{"compound": "nevskite (BiSe)", "space_group": "P-3m1", "system": "+0.5% biaxial strain in the (0001) plane", "method": "PBE+D3(BJ)", "strain normal to the (0001) plane [%]": -0.587}
{"compound": "SnSi4Ge5", "space_group": "R3m", "system": "+1% biaxial strain in the (0001) plane", "method": "DFT (PBEsol)", "strain normal to the (0001) plane [%]": -0.446}